First-principles data

Q: What does r2SCAN meta-GGA give for the Cl_{S}-H_{i} associate in sphalerite (zinc sulfide) (charge 0, atom: Cl with 4 Zn at 2.36 to 2.79 Å, part of the defect)?
A: The Bader charge of Cl (ground state) is -0.67 e.

Task: estimate the RPBE//rev-vdW-DF2 result for the reaction Si2Cl6* → SiCl2SiCl3* + Cl* on Si-terminated IrSi(011) (axes b < a < c) precovered with 2.5 CH2CHCH2 per nm² (surface cell area 1.57 nm²) (remark: the barrier may be too high, as the path starts above the reactants' lowest state).
Answer: energy of the transition state relative to the gas-phase reactant 2.22 eV and energy of the transition state less that on the clean surface, both relative to the gas 0.71 eV

Task: estimate the r2SCAN on r2SCAN+rVV10 geometries result for an N atom (in C11H24HfN3, which has no bond to the surface; bonded to H, 2 C and Hf; donating 2 H bonds to O) of reacted HfCp(NMe2)3 (turned into C11H24HfN3 (with H from the slab, with no bond to the surface)) on O-terminated TiN(111) (1 ML of O on the sites of the next N layer, with H on one third of the O atoms) (0.62 nm⁻² coverage) (remark: an idealized termination; other products may be lower; the hole is probably overscreened in this small cell; a charge-transfer final state, so the main line may lie higher).
Answer: Bader charge of N (with the core hole, counting its charge) -1.26 e and adsorbate's gain of Bader electrons with the core hole (which overstates the charge transfer) 0.53

Q: What does PBEsol ΔSCF on r2SCAN+rVV10 geometries give for a B atom (bonded to 3 F, and to O of the surface) of intact adsorbed BF3 on hydroxylated wurtzite ZnO(0001), with 5.6 bridging OH per nm² (coverage 0.92 per nm²) (remark: its lab check passed, but had no case like this; the slab has an unscreened polarization field; the slab's own field lowers the top's lines by roughly 0.2 eV against the substrate's; a bond of the surface opens)?
A: The core-level B 1s binding energy (from the vacuum level of the adsorbate-free surface, calibrated to one measured line) is 197.12 eV.

Q: What does rev-vdW-DF2 give for solid Fe(C8H14NO)2 (C8H14NO has SMILES CC([O-])=CC(C)=NC(C)C) (molecular crystal, space group Iba2, 4 formula units per primitive cell) (remark: this method missed its lab check on differences between like compounds; probably too high, as the crystal has no thermal expansion or disorder)?
A: The sublimation entropy at 298 K and 1 bar is 251 J/(mol K).

Q: What does r2SCAN meta-GGA give for interstitial O near the interface of SiO2 on the polar faces of Al0.25Ga0.75N (5.1 Å into the Al0.25Ga0.75N from interface 2, the N face, (000-1), of Al0.25Ga0.75N against SiO2, bonded to 2 Al + 2 Ga at charge +2, bonded to 3 Al at charge -2) (remark: one site in one model; includes a wider rearrangement of the stack; the defect moves or rebonds away from this site; the same calculation in HSE06 missed its lab check)?
A: The transition level above valence band of Al0.25Ga0.75N (+2/+1) is 0.66 eV and the transition level above valence band of Al0.25Ga0.75N (+1/0) is 1.07 eV.

Task: estimate the RPBE//r2SCAN+rVV10 result for the reaction 1/2 S2(g) → S(surface) on initially bare ZrN(100), after adsorbing 14.3 S per nm² (0.84 nm² cell) (remark: not checked against measurements; a rebuilt layer, which a real surface needn't reach; its electronic state is in doubt; the slab may be too thin).
Answer: mean reaction energy (from zero up to this coverage) -1.22 eV and mean reaction energy (from 9.5 per nm² up to this coverage) -0.22 eV

Q: What does r2SCAN on HSE06 geometries give for the W_{Hf}-H_{i} associate in HZO (Pc) (polar orthorhombic phase, Hf and Zr in alternate (001) planes, charge 0, spin 1/2, about C1 symmetry, nucleus: O with 1 Hf at 2.10 Å, 1 H at 2.11 Å, 2 Zr at 2.15 to 2.26 Å and 1 W at 2.22 Å, 2.22 Å from the atom with the most spin) (remark: in a test radical the isotropic part was over 25% off the all-electron value)?
A: The isotropic ¹⁷O hyperfine coupling a is 2.23 MHz and the axial ¹⁷O hyperfine coupling b (A∥ = a + 2b) is -2.17 MHz.

Task: estimate the PBEsol on HSE06 geometries result for Be on Al's site next to Hf on Al's site in wurtzite AlN (P63mc) (charge -1, spin 1/2, about C1 symmetry, nucleus: N with 4 Al at 1.87 to 1.90 Å, 3.5 Å from the atom with the most spin).
Answer: isotropic ¹⁴N hyperfine coupling a 21.3 MHz, axial ¹⁴N hyperfine coupling b (A∥ = a + 2b) 0.99 MHz, quadrupole coupling eQVzz/h of ¹⁴N -0.05 MHz and net spin on the atom (in its Voronoi cell) 0.033 electrons

Task: estimate the r2SCAN+rVV10//rev-vdW-DF2 result for the reaction Al(CH3CH(CH2)CH3)3Cl* + NiCl* → Al(CH3CH(CH2)CH3)2Cl* + Ni(CH3CH(CH2)CH3)Cl* on Al-terminated Ni2Al3(10-11) (remark: the same calculation in rev-vdW-DF2 missed its lab check; the saddle is only one stage's, and another may be higher; DFT didn't follow the whole path; the saddle is mainly another motion than the bond's breaking).
Answer: activation barrier from the separately adsorbed reactants 0.72 eV

Q: What does HSE06 (relaxed in HSE06) + transition-state theory with r2SCAN prefactors give for a substitutional chlorine impurity (Cl_O) in low-density (5.24 g cm⁻³) amorphous InGaZnO4 (mean across sites) (remark: a learned potential made the glass; not checked against measurements; only 4 of 8 sites gave a value; a lower hop is often missed; one hop doesn't show how mobile it is)?
A: The log10 of the lowest-barrier hop's rate per second (charge +1, Cl moves to another place, at 100 °C) is -6.9, the log10 of the lowest-barrier hop's rate per second (charge +1, Cl moves to another place, at 250 °C) is -1.2 and the log10 of the lowest-barrier hop's rate per second (charge +1, Cl moves to another place, at 400 °C) is 2.0.

Q: What does GGA-PBEsol give for diffusion of the Si vacancy along the (112)[1-10] symmetric tilt grain boundary in C11b WSi2 (remark: not checked against measurements)?
A: The segregation energy from the same defect in bulk WSi2 (negative if bound) is -1.38 eV.

Task: estimate the GGA-PBEsol result for the band of the symmetric Hf-O stretch of OH bonded to two Hf (mixed with the bend of OH bonded to two Hf; Hf-O stretch of OH bonded to two Hf; 2 modes per cell) at the reacting site before the step O-H* + O-HfCl3* → (O)2HfCl2* + HCl (earlier: HfCl4 binds at O-H and loses Cl as HCl) on hydroxylated m-HfO2(-111) surface (OH coverage: 2.3 nm⁻² terminal, 2.3 nm⁻² bridging) (cell area 1.3 nm²).
Answer: mean length of the stretching bonds 2.105 Å

Q: What does HSE06 on r2SCAN geometries give for an interstitial Ni in phosphosilicate glass, one P to every eight Si (charge state +1, EF at midgap, averaged over the lowest-energy site of each cell) (remark: not checked against measurements; the glass is a bond-switching model)?
A: The solution energy (against a free Ni atom) is -2.60 eV.

Task: estimate the G0W0@ωB97X-D3(BJ)//ωB97X-D3(BJ) result for gaseous Si(SiH3)Cl (name: chloro(silyl)silicon) (remark: not checked against measurements).
Answer: binding energy of occupied level 8 (counted from the highest, with levels of like energy grouped) 25.4 eV

Q: What does rev-vdW-DF2//r2SCAN+rVV10 give for the reaction OH* + N2H4 → NHNH2* + H2O (surface group's replacement) on hydroxylated rutile SnO2(110) at terminal and bridging OH coverages of 4.7 and 4.7 per nm² (1.29 nm² surface cell) (remark: not checked against measurements; a spin crossing wasn't calculated; charge probably enters the slab's conduction band, so it's sensitive to the k-mesh and method; sensitive to the slab's thickness)?
A: The activation barrier (from the adsorbed state) is 0.72 eV, the transition-state energy (relative to the separated reactants) is 0.04 eV and the reverse barrier (from the adsorbed products) is 0.34 eV.

Q: What does RPBE give for a 6-atom Nb cluster on bare RuAl(110) (lowest form found, unreacted with the surface) (remark: the same calculation in r2SCAN+rVV10 missed its lab check)?
A: The binding energy per atom against isolated adatoms (positive if bound) is 0.06 eV, the energy to detach one atom as an isolated adatom is 0.13 eV, the energy per atom relative to the bulk metal is 0.45 eV, the binding energy per atom against free atoms (positive if bound) is 5.93 eV, the energy to split into adsorbed clusters of 4 and 2 atoms is 0.85 eV and the energy to split into adsorbed clusters of 3 and 3 atoms is 0.64 eV.

Q: What does HSE06 hybrid DFT give for a Si dangling bond (backed by two Si and one Ge, a centre of the Pb family) with As in place of the Si near the interface of SiO2 on Si0.75Ge0.25(001) strained to Si (0.9 Å into the Si0.75Ge0.25 from interface 1) (remark: one site in one model; not checked against measurements)?
A: The passivation reaction energy (negative if exothermic) exchanging atoms with grey As and Si (Fermi level at mid-gap of Si0.75Ge0.25) is -1.51 eV.

Q: What does harmonic transition-state theory on RPBE//rev-vdW-DF2 give for the reaction CH3* → CH2* + H* on Si-terminated tetragonal MoSi2(112) precovered with 6.5 CH3 per nm² (surface cell area 1.24 nm²) (remark: the surface itself rearranges; the layer rearranges into a higher form than its reference, and a lower one may exist; the layer has a lower arrangement that the search missed; may include a further rebuilding of the surface)?
A: The log10 of the forward rate constant in s⁻¹ (200 °C) is 7.2, the log10 of the forward rate constant in s⁻¹ (300 °C) is 8.1 and the log10 of the forward rate constant in s⁻¹ (400 °C) is 8.7.

Q: What does r2SCAN meta-GGA give for P substituting for Cu at the coincidence interface of Al-terminated θ-CuAl2(001) with Ti(0001) (1 solute per 1.08 nm², 3:15 surface unit cell match, twist angle 15°, Ti strain 0.1% and -3.6%) (remark: not checked against measurements; an idealized interface, with no sites tried inside the Ti; the partner has distorted; the host has moments that may be an artifact; the interface was relaxed in a higher electronic state; the solute relaxes over 1 Å off that site)?
A: The segregation energy from a substitutional site in bulk CuAl2 (negative if bound) (most stable site) is -2.03 eV.

Q: What does PW6B95-D3(BJ)//ωB97X-D3(BJ) give for the reactant complex of the gas-phase addition Nb((CH3)3CN)(N(CH3)2)3 + BCl3 → Nb(BCl2NC(CH3)3)(N(CH3)2)3Cl (singlet state) (remark: not checked against measurements)?
A: The enthalpy at 298 K relative to the separated reactants is -184.7 kJ/mol.

Task: estimate the r2SCAN meta-GGA result for an In atom (bonded to 6 O; 3.94 Å from the defect) at an O vacancy with one H 3.0 Å away (charge -1; as H on metal; the missing O was bonded to 1 Ga and 2 Zn; the metals nearest to the vacant site are Ga at 1.6 Å, Zn at 1.7 Å, Zn at 2.0 Å, Zn at 3.0 Å and Zn at 3.2 Å) in amorphous In-Ga-Zn oxide (In:Ga:Zn = 5:1:3) (remark: such values missed their lab check, which had only other elements; a learned potential made the glass; it may ionize in a larger cell; metals trap two of the electrons, and in HSE06 such forms are almost never as stable as charge +1; the sign means little, as η is near 1).
Answer: quadrupole coupling C_Q of ¹¹⁵In 196 MHz and field-gradient asymmetry η 0.91

Task: estimate the RPBE + harmonic transition-state theory on rescaled rev-vdW-DF2 geometries and vibrations result for N diffusing outward at the Si/Ti-terminated (131) surface of TiSi2 in the C54 structure (axes a < b < c, the most weakly bound atom of an adsorbed layer of 5.4 N atoms/nm² (4 per cell), with the others left on the surface, from its most stable site 2.15 to 4.3 Å deep to that up to 2.15 Å deep) (remark: not checked against measurements).
Answer: log10 of the rate constant in s⁻¹ (200 °C) 0.5, log10 of the rate constant in s⁻¹ (300 °C) 2.7 and log10 of the rate constant in s⁻¹ (400 °C) 4.2

Q: What does HSE06 + one-dimensional multiphonon theory give for the Fe_{Ga}-Va_{Ga} associate in gallium nitride (total magnetization (μB): 2 for q = 0, 3 for q = -1) (remark: the spin is unsure; may be a broken-symmetry spin state; the carrier changes its orbital on the way; from an extrapolated curve; other routes probably dominate; such values missed their lab check badly, and real capture can be far faster)?
A: The direct multiphonon capture cross-section at 450 K (hole capture at charge -1) is 1.6e-18 cm², the direct multiphonon capture coefficient at 300 K (hole capture at charge -1) is 7.3e-12 cm³/s and the activation energy of the capture cross-section near 300 K (hole capture at charge -1) is 0.03 eV.